Formula; Symmetry; Case; Method; Remark; Formation energy from the elements [eV atom⁻¹]
Janus PtSSe; -; isolated sheet, 1L nanosheet; rev-vdW-DF2; -; -0.3
TaSnSe4; P2/m; -; optB86b-vdW; doubtful: it includes the strain energy of another functional's geometry; -0.5